First-principles data

Q: What does SevenNet-l3i5 (machine-learned potential) give for Ti4CuAgAl6 (C2/m, #12)?
A: The V/N is 15.9 Å3/atom.

Task: estimate the DFT (PBEsol) result for Ag2SnCdCl6 (R3, #146).
Answer: ΔHf -0.81 eV/atom

Task: estimate the DFT (PBEsol) result for CuAgB2S2Se2 (C2, #5).
Answer: ⟨ε∞⟩ 9.260 and direction-averaged n(0) 3.043

Q: What does r2SCAN meta-GGA give for Ga7P4Sb3 (R3m, #160)?
A: The minimum optical phonon frequency ω_min at the Γ point (imaginary modes negative) is 32.83 1/cm, the average lattice thermal conductivity at room temperature is 17.48 W/m·K, the in-plane (⊥ c) lattice thermal conductivity at room temperature is 20.41 W/m·K, the c-axis lattice thermal conductivity at room temperature is 11.63 W/m·K and the orientation-averaged phonon thermal conductivity at room temperature for isotopically pure material is 17.86 W/m·K.

Q: What does DFT-LDA give for CdZn2Te3 (C2221, #20)?
A: The theoretical direct band gap is 0.864 eV.

Q: What does r2SCAN+SOC give for FrYSe2 (R-3m, #166) (-0.8% uniaxial deformation along [11-20])?
A: The V/N is 33.3 Å3/atom.

Q: What does HSE06 hybrid DFT give for Rb2HgGeSe4 (I-42m, #121)?
A: The theoretical E_gap is 2.56 eV.

Q: What does DFT-LDA give for CuAgZn2 (Fm-3m, #225)?
A: The theoretical E_gap is 0.00 eV.